compound & case & functional & remark & result \\
\hline
amorphous InGaZnO4 (cooled at 3 K/ps) & O atom (bonded to 3 In and 1 Zn; 2.70 Å from the defect) at interstitial H (charge +1; as a hydroxyl; nearest metals Zn at 2.4 Å, Zn at 2.5 Å, In at 2.6 Å, In at 2.8 Å and Ga at 3.3 Å) & HSE06 on r²SCAN geometries & such values missed their lab check; a learned potential made the glass & quadrupole coupling C_Q of ¹⁷O -1.99 MHz \\
amorphous SiO$_2$ with a methylated surface, used as a model of SiOCH, having 2.8 Si-CH$_3$ and 1.4 OH per square nanometer & reaction O-H* + SiMe(NMe2)3 → O-SiMe(NMe2)2* + HNMe2 (SiMe(NMe2)3 = tris(dimethylamino)(methyl)silane), cell footprint 1.45 nm², gas pressure set to 10 Pa & transition-state theory on optB88-vdW//r²SCAN+rVV10 & not checked against measurements; one patch of a glass that a learned potential made; the slab may have a lower form & log10 of the rate constant of desorption of the gaseous product in s⁻¹ (250 °C) 12.6 \\